Simulation summary

* gas-phase reaction Ge(NMe2)2(OiPr)2 → Ge(NMe2)2(OiPr) + OiPr: ωB97M(2)//PBE0-D3(BJ) (remark: not checked against measurements) bond dissociation enthalpy at 298 K 399.2 kJ/mol
* hydroxylated HfO2(-111) in the monoclinic phase, with terminal OH at 2.3 per nm², bridging OH at 2.3 per nm² and H2O at 2.3 per nm², etch step *Hf + *OH + HF(g) + HF(g) → *Hf-F + HF(g) + H2O(g) (HF turning OH into H2O, with a second HF as the proton's relay), A = 1.31 nm² per surface cell: HSE06-D3(BJ)//r2SCAN+rVV10 (remark: not checked against measurements; a barrierless path may exist; a higher saddle may lie on the way; a lower path may exist; the product is barely a minimum; the saddle covers only a later part of the step; the saddle covers only part of the step) reverse barrier (from the adsorbed products) 0.06 eV